Calculated properties

rev-vdW-DF2//r2SCAN+rVV10 run on Pt(111) with 8.4 F/nm² on the terrace, etch step *PtF5 + *F → PtF6(g) (the Pt is an adatom, and takes F from the terrace), 1.07 nm² cell (remark: not checked against measurements; the open-shell product is less sure) finished: E_des (from the most stable adsorbed form found) = 2.51 eV
r2SCAN+rVV10 run on (0001) surface of GaN with three quarters of the topmost gallium atoms capped by NH2 and the remainder by NH3, etch step *Ga + *NH2 + HF(g) → *Ga-F + NH3(g) (HF turning NH2 into NH3), 1.05 nm² cell (remark: not checked against measurements; includes a rearrangement after desorption; the polar slab has an unscreened field) finished: ΔE_des of the gaseous product = -1.08 eV
HSE06-D3(BJ)//r2SCAN+rVV10 run on H-covered Si(001)-2×1, with its top three layers of Ge, reaction H* + H* → H2(g) (recombinative desorption; both atoms leave one Ge atom) with both atoms from the first of two neighbouring top atoms that aren't dimerised (GeH-H and GeH-H), 2.36 nm² cell (remark: not checked against measurements; includes a rearrangement after desorption) finished: energy of desorption of the gaseous product = -0.15 eV
rev-vdW-DF2//r2SCAN+rVV10 run on amorphous Al2O3 slab with a surface OH density of 7.2 nm⁻² after a single ligand exchange between Mo(NMe2)4 and O-H* giving O-Mo(NMe2)3* and Me2NH, reaction Mo(NMe2)3* + H2 → MoH(NMe2)2* + HNMe2, 1.11 nm² cell (remark: not checked against measurements; one patch of a glass that a learned potential made; the path was followed in a higher electronic state; the precursor's own reaction is doubtful; the slab has a lower form) finished: energy required to desorb the gaseous product = 1.41 eV
ωB97M-V//r2SCAN+rVV10 run on amorphous SiO2 with 4.1 OH per nm², etch step (*O)SiF3 + H2O(g) → *OH + SiF3(OH)(g) (H2O breaking the last Si-O back bond; once the site has reacted with 2 HF), at a site where one Si atom starts bonded to F at 1.56, F at 1.57, F at 1.57, O at 1.60 Å, 1.45 nm² cell (remark: not checked against measurements; a better way to the gas may need less; one patch of a glass that a learned potential made; one site of one small amorphous model; the surface is metastable, as it has a lower form) finished: ΔE_des of the gaseous product = 0.73 eV
RPBE//r2SCAN+rVV10 run on Nb(110) with 0.8 F per nm² on its terrace, etch step *NbO + *F → NbOF(g) (the Nb is an adatom, and takes F from the terrace), 1.23 nm² cell (remark: not checked against measurements; the open-shell product is less sure) finished: ΔE_des of the gaseous product = 3.66 eV, E_des (from the most stable adsorbed form found) = 4.07 eV
rev-vdW-DF2//r2SCAN+rVV10 run on pristine TiO2-terminated (001) facet of SrTiO3 in its tetragonal phase, etch step *OH + *OH → *O + H2O(g) (H2O forming from OH and a neighbouring OH; once the site has reacted with 2 HF), 1.21 nm² cell (remark: not checked against measurements) finished: ΔE_des of the gaseous product = 0.41 eV
ωB97M-V//r2SCAN+rVV10 run on bare rutile TiO2(110), etch step *OH + *OH → *O + H2O(g) (H2O forming from OH and a neighbouring OH; once the site has reacted with 2 HBr), 1.15 nm² cell (remark: not checked against measurements; a better way to the gas may need less; sensitive to the slab's thickness) finished: ΔE_des of the gaseous product = 1.78 eV